Simulation summary

Compound & Symmetry & System & Functional & Remark & Result \\
\hline
NiIn3 & P63/mmc & - & r2SCAN & - & density of states within about 0.2 eV of the Fermi level 0.425 states/eV per atom \\
TaSi$_{3}$C$_{2}$Ge$_{2}$ & Pm & - & SCAN & - & density of states within about 0.2 eV of the Fermi level 0.168 states/eV per atom \\
moncheite (PtTe$_{2}$) & - & - & PBE & - & density of states within about 0.2 eV of the Fermi level 0.422 states/eV per atom \\
LiTiRh$_{2}$ & Fm$\bar{3}$m & - & PBE & - & density of states within about 0.2 eV of the Fermi level 0.544 states/eV per atom; mean Fermi velocity 4.925 10⁵ m/s \\
Se & C2/m & at 1 GPa & PBE+D3(BJ) & doubtful & density of states within about 0.2 eV of the Fermi level 0.144 states/eV per atom; enthalpy relative to the P3221 structure 85.45 meV/atom \\
HgSnSeTe & R3m & - & SCAN & - & density of states within about 0.2 eV of the Fermi level 0.394 states/eV per atom \\
TaNbN$_{2}$ & Pmm2 & - & optB88-vdW & - & density of states within about 0.2 eV of the Fermi level 0.079 states/eV per atom \\
LuOs$_{2}$Si$_{2}$ & I4/mmm & +1.5% biaxial strain in the (100) plane & PBEsol & - & density of states within about 0.2 eV of the Fermi level 0.596 states/eV per atom; energy relative to the unstrained cell 6.929 meV/atom; mean in-plane stress, positive in tension 4.537 GPa \\